Crystal & System & Method & Remark & Result \\
\hline
a-InGaZnO$_{4}$ at a low density of 5.53 g/cm³ & Zn atom (bonded to 4 O; 3.95 Å from the defect) at an O vacancy (charge +2; the missing O was bonded to 1 Ga and 3 Zn; nearest metals Ga at 2.3 Å, Zn at 2.6 Å, Zn at 3.1 Å, Zn at 3.5 Å and Ga at 3.6 Å) & DFT-r2SCAN & such values missed their lab check; a learned potential made the glass & QCC C_Q for Zn-67 22.7 MHz; quadrupole asymmetry parameter η 0.81 \\
hydrogenated amorphous Si network (H$_{12}$Si$_{108}$) in which 10% of the atoms are H & reaction Si-Si + NH3 → Si-NH2 + H-Si of one molecule with one Si-Si bond, at one 2.49 Å bond picked for a low transition state, with the attacked Si bonded to 4 Si, and the leaving Si to 4 Si at angles of 82°, 111° and 132° to the bond & transition-state theory on r2SCAN+rVV10 & not checked against measurements; a learned potential made the glass; some cells of the glass have a lower form; may be several orders of magnitude too high; the highest of 2 saddles; no tunnelling or back reaction & decadic logarithm of the rate in s⁻¹, normalised per bond, with the dissolved molecules in equilibrium with 1 bar of gas at 25 °C -2.6 \\
single layer of SnS-type GeS & at +2% biaxial strain, relaxed from a polar start & DFT (LDA) & not checked against measurements & armchair lattice constant 4.044 Å; zigzag-direction cell parameter 3.789 Å; thickness between the outermost atomic planes 2.41 Å; polar cation displacement along the armchair direction 0.379 Å; 2D polarisation P$_{∥}$ parallel to the layer 368 pC/m; effective charge from the dipole moment per metal atom divided by its polar displacement 4.6 e \\
gas-phase reaction ZnCl(NSi2H6) → ZnCl + NSi2H6 & NSi2H6: disilylamido & a collision-limit estimate on PBE0-D3(BJ) & not checked against measurements & maximum possible log10 k∞ at 200 °C, k∞ in s⁻¹ -21.0; maximum possible log10 k∞ at 300 °C, k∞ in s⁻¹ -14.0; maximum possible log10 k∞ at 400 °C, k∞ in s⁻¹ -9.1 \\
anatase-phase TiO$_{2}$ in which 1 Bi and 1 Ta replace Ti atoms in a cell of 8 formula units & lowest arrangement found, stress-free & DFT (LDA) & the same calculation in r2SCAN+rVV10 missed its lab check; these methods wrongly put other TiO2 phases below rutile & relative energy (rutile = 0) -53.6 meV per formula unit \\
cyclo[CH$_{2}$CH$_{2}$CH$_{2}$CHCH$_{2}$CH$_{2}$CHCH]* on Al-terminated θ-CuAl$_{2}$(001) & - & rev-vdW-DF2 & - & net Bader charge of the adsorbate -1.94 e; work function shift on adsorption at 1 adsorbate per 1.46 nm² -0.08 eV; ω$_{max}$ of the adsorbate (harmonic) 2935 cm-1 \\
the first intermediate in the aqueous cleavage of the Si-Si bond of SiH(OSiH3)2-SiH3 (a cluster model of silicon's native oxide) by HF2⁻ & 3 further explicit waters, etchant at 1 mol/L, associative path; at this point: adduct & B3LYP-D4/C-PCM & - & length of the Si–Si bond to the leaving group 2.356 Å; new Si–F bond length 1.864 Å; angle between the newly formed bond and the leaving-group bond 85 ° \\
the reaction acac* + N2H4* → Hacac* + NH2NH* on Mo(321) & Hacac: acetylacetone (enol), acac: acetylacetonate & r2SCAN+rVV10//rev-vdW-DF2 & the same calculation in rev-vdW-DF2 missed its lab check & activation barrier with respect to the separately adsorbed reactants 1.34 eV \\
silicon (100)-(2×1) with a single hydrogen on each dimer atom & etch step (*Si)2(*SiH)SiF + HF(g) → (*Si)(*SiH)SiF2 + *SiH (HF breaking the Si-Si back bond), 1.18 nm² cell & transition-state theory on ωB97M-V//r2SCAN+rVV10 with a CCSD(T) cluster correction & r2SCAN+rVV10 missed its lab check on barriers & base-10 logarithm of the forward rate per unoccupied site in s⁻¹, from the gas at 1 Torr, 25 °C -22.1; base-10 logarithm of the forward rate per unoccupied site in s⁻¹, from the gas at 1 Torr, 250 °C -11.3; base-10 logarithm of the forward rate per unoccupied site in s⁻¹, from the gas at 1 Torr, 600 °C -5.4; log10 of the first-order rate constant in s⁻¹ for reaction of the adsorbed reactant at 25 °C -17.7; log10 of the first-order rate constant in s⁻¹ for reaction of the adsorbed reactant at 250 °C -4.8; log10 of the first-order rate constant in s⁻¹ for reaction of the adsorbed reactant at 600 °C 2.1 \\
vitreous HfSiO$_{4}$ & one N2 molecule, at one cell's bottleneck, in a ring of 4 Hf, 2 Si and 6 O atoms, centred 1.96 Å from the nearest atom of the undisturbed glass, closest contact N to O 2.51 Å & r2SCAN on r2SCAN+rVV10 geometries & not checked against measurements; a learned potential made the glass & permeation energy barrier ΔE$_{perm}$ (top of the easiest pathway through the glass, with the free gas as zero) 1.55 eV; migration energy E$_{m}$ (deepest site to the peak of the lowest-barrier path across the glass) 1.75 eV \\
gaseous SnCl3(NHtBu) & name: (tert-butylamido)trichlorotin & ωB97M-V//ωB97X-D3(BJ) & not checked against measurements; the ion is at best metastable & adiabatic ionization energy (AIE) 8.63 eV \\
amorphous mixed oxide of indium, gallium and zinc in the atomic proportions 3:1:1 & O atom (bonded to 3 In at 2.04 to 2.16 Å), defect-free, quenched sample 3 & HSE06 on r2SCAN geometries & such values missed their lab check; a learned potential made the glass & ¹⁷O NMR quadrupolar coupling parameter C_Q 3.13 MHz \\
bare (110)-oriented tungsten surface & ordered monolayer of the carboxylic acid C9H18O2 (R-COOH → RCOO* + ½ H2, R = octyl), 4.72 molecules per nm², 1 per cell & optB88-vdW on rev-vdW-DF2 geometries & not checked against measurements; noisy by about 0.05 eV & bare-substrate work function 5.07 eV \\
β-Si3N4(0001) with 6.0 OH and 6.0 NH per nm² & reaction O-H* + RuCp2 → O-Ru(C5H5)* + CpH (RuCp2 = bis(cyclopentadienyl)ruthenium), 1.50 nm² cell & ωB97M-V//r2SCAN+rVV10 & r2SCAN+rVV10 missed its lab check on barriers; the slab has a lower form & E$_{a}$ from the adsorbed state 2.17 eV; saddle-point energy relative to the isolated reactants 1.41 eV \\
Pbcn-phase HfO$_{2}$ with Al substituting 18.8% of the cations, compensated by O vacancies at 4.69% of O sites & stress-free, one quasi-random Hf26Al6O61 cell & HSE06 on r2SCAN+rVV10 geometries & not checked against measurements & computed band gap (counting any defect levels) 5.6 eV \\
initially clean monoclinic ZrO$_{2}$($\bar{1}$11) with 6.8 × 10¹⁴ O atoms per cm² replaced, each by 2 F atoms & 1.33 nm² cell & RPBE//r2SCAN+rVV10 & - & shift of the vacuum level from the unmodified surface, relative to the potential deep in the slab 2.11 eV \\
ligand substitution in aqueous medium ([Hf(OH)$_{4}$(H$_{2}$O)$_{2}$] + C$_{2}$H$_{8}$O$_{7}$P$_{2}$ ⇄ [Hf(C$_{2}$H$_{5}$O$_{7}$P$_{2}$)(OH)(H$_{2}$O)$_{3}$] + 2 H$_{2}$O) & ligand, in any protonation state: 1-hydroxyethane-1,1-diphosphonate & PBE0-D3(BJ)/SMD//B3LYP-D4 with no outer waters & not checked against measurements, and ωB97M-V/SMD's mean absolute error on binding constants is 8.1 log units & log K at 25 °C 18.2 \\
rutile TiO2 & (101) film strained 25% of the way to the lattice of RhO2, space group P21/c, the ideal rutile cell's axes, single domain at 0 K and fixed strain & DFT-PBEsol & the same calculation in r2SCAN+rVV10 missed its lab check; a very soft mode makes the permittivity uncertain normal to the film; functionals disagree over twofold along one direction; its symmetry isn't settled; undoped rutile TiO2 comes out much too soft & orientationally averaged static dielectric constant 590; static out-of-plane permittivity 950; static dielectric constant ε$_{0}$ in the a direction 408; b-axis static k value 336; static dielectric tensor component ε$_{cc}$ 1030 \\
gas-phase reaction TaMe5 + NH3 → TaMe4(NH2) + CH4 & - & ωB97M-V//PBE0-D3(BJ) & not checked against measurements & enthalpy of reaction at 298 K -112.0 kJ/mol; ΔG$_{rxn}$ at 298 K and 1 bar -111 kJ/mol; ΔG$_{rxn}$ at 500 K and 1 bar -110 kJ/mol; ΔG$_{rxn}$ at 700 K and 1 bar -110 kJ/mol \\
dimer-reconstructed Si$_{0.5}$Ge$_{0.5}$(100) bearing OH on Si and H on Ge in all dimers, in an alternating left-right pattern along the row & surface Si atom (bonded to 2 Ge, and to 2 O of the adsorbate; 4.3 Å below the adsorbate-free surface's top heavy atom) beside reacted O3 (split into 3 × O (on Si)), coverage 0.82 per nm² & r2SCAN ΔSCF on r2SCAN+rVV10 geometries & one random arrangement of the alloy; other products may be lower & Si 2p3/2 XPS binding energy referred to the vacuum level of the surface before adsorption and calibrated to a single measured peak 105.01 eV; Si 2p3/2 binding energy shift relative to the substrate peak 1.37 eV; initial-state term of ΔE$_{B}$(Si 2p3/2) relative to the substrate line 0.67 eV; relaxation contribution to the Si 2p3/2 chemical shift with respect to the substrate peak 0.70 eV \\
the gas-phase reaction Si(OiPr)4 → Si(OiPr)3 + OiPr & - & PBE0-D3(BJ) & not checked against measurements & bond dissociation enthalpy at 298 K 502.9 kJ/mol; ΔS of reaction at T = 298 K and p = 1 bar 217 J/(mol K) \\
O-precovered Ru(0001) (0.25 ML, hcp sites, 2×2) & intact adsorbed SiMe2Cl2, coverage 0.99 per nm² & r2SCAN on r2SCAN+rVV10 geometries & at best metastable, as a reacted form is lower & work function (WF) of the surface with the adsorbed species 4.69 eV \\
stack of amorphous HfO2 and amorphous SiO2 between TiN(001) electrodes with 1.7 more O per nm² & interface 1 (with the amorphous HfO2) & DFT-PBEsol & one small model of the interface; the same calculation in HSE06 failed its lab check & electron Schottky barrier height at the metal/oxide interface 0.98 eV \\
vacant O site near the boundary between non-crystalline Al$_{2}$O$_{3}$ and non-crystalline InGaZnO$_{4}$ & 1.6 Å into the amorphous InGaZnO4 from interface 2, total charge 0, reaction: the O vacancy + H2 → 2 H on its cations & r2SCAN+rVV10 & one path at one site in one model; not checked against measurements & forward barrier height 1.19 eV; energy of the transition state relative to the final state 0.94 eV; energy change of the reaction (products minus reactants) 0.25 eV \\